Simulation summary

PBEsol run on Co2 Li1 Si1 [Fm-3m] finished: cell volume per atom = 9.8 Å^3/atom
r2SCAN run on Ba4CaBi2O2 [P4/mmm] finished: cell volume per atom = 32.7 Å^3/atom
PET-OMat-S (machine-learned potential) run on Ni3S [Cmcm], +3% biaxial strain in the (001) plane finished: lowest optical phonon frequency at Γ (imaginary shown as negative) = 81.46 cm^-1
rSCAN run on In1 Se1 [I4/mcm] (remark: doubtful: it includes the strain energy of another functional's geometry) finished: E_form = -0.56 eV atom⁻¹ [measured: In1 Se1 (phase not stated): formation enthalpy = -120 kJ/mol]